Computed values

At the PET-MAD-S 1.6 (machine-learned potential) level, Al2 In3 Sb6 Tl1 in Pmm2 (remark: without LO-TO splitting) shows a maximum zone-center phonon frequency (no LO-TO splitting) of 304 1/cm. At the HSE06 level, SrMgPd2Hg in I-4m2 (remark: without LO-TO splitting) shows a maximum zone-center phonon frequency (no LO-TO splitting) of 205 1/cm. At the MACE-MPA-0 (machine-learned potential) level, Ag1 Pd1 Zr1 in I4mm (remark: without LO-TO splitting) shows a maximum zone-center phonon frequency (no LO-TO splitting) of 178 1/cm. According to rVV10, C54H58Sn2 in P-1 (remark: without LO-TO splitting) has a maximum zone-center phonon frequency (no LO-TO splitting) of 3144 1/cm. According to PET-OMat-S (machine-learned potential), Ag2 Cd1 Se2 Sn1 Te2 in C2 (remark: without LO-TO splitting) has a maximum zone-center phonon frequency (no LO-TO splitting) of 200 1/cm. At the PBEsol level, Co4 Ge3 Hf1 in I4/mmm (remark: without LO-TO splitting) shows a maximum zone-center phonon frequency (no LO-TO splitting) of 274 1/cm. According to SevenNet-l3i5+D3(BJ) (machine-learned potential), Cl6 N1 O2 Sb1 in Cmmm (remark: without LO-TO splitting) has a maximum zone-center phonon frequency (no LO-TO splitting) of 2409 1/cm. According to PET-OMat-S (machine-learned potential), Co6 Hf1 Nb1 Si6 Ti1 in Fmm2 (remark: without LO-TO splitting) has a maximum zone-center phonon frequency (no LO-TO splitting) of 522 1/cm. According to PBEsol, Cu1 Ga2 Zn1 in Cmcm (remark: without LO-TO splitting) has a maximum zone-center phonon frequency (no LO-TO splitting) of 219 1/cm. According to PET-OMAD-S+D3(BJ) (machine-learned potential), C4H11NO2Te in Pmn21 (remark: doubtful: it relaxed to a cell whose proportions differ from the given one's by over 8%; without LO-TO splitting) has a maximum zone-center phonon frequency (no LO-TO splitting) of 3028 1/cm. At the PET-OMat-S (machine-learned potential) level, Ir1 Sr2 Zn1 in P2_1/m (remark: without LO-TO splitting) shows a maximum zone-center phonon frequency (no LO-TO splitting) of 186 1/cm. According to MACE-MPA-0 (machine-learned potential), Au1 Cs1 O1 in Cmcm (remark: doubtful: it relaxed to a cell whose proportions differ from the given one's by over 8%; without LO-TO splitting) has a maximum zone-center phonon frequency (no LO-TO splitting) of 541 1/cm. According to rVV10, C16H28N2S2Zn in C2 (remark: without LO-TO splitting) has a maximum zone-center phonon frequency (no LO-TO splitting) of 3093 1/cm. At the HSE06+D3(BJ) level, C3 F6 in P-1 (pressurized to 1 GPa) (remark: without LO-TO splitting) shows a maximum zone-center phonon frequency (no LO-TO splitting) of 1860 1/cm. At the PET-OMat-S+D3(BJ) (machine-learned potential) level, ordered MoS0.5Se1.5 in P3m1 (under biaxial strain of +1.5% in the (0001) plane) (remark: without LO-TO splitting) shows a maximum zone-center phonon frequency (no LO-TO splitting) of 430 1/cm. According to SevenNet-0 (machine-learned potential), Ba1 O6 Ru1 Sc1 Sr1 in F-43m (remark: not the ground state; without LO-TO splitting) has a maximum zone-center phonon frequency (no LO-TO splitting) of 728 1/cm.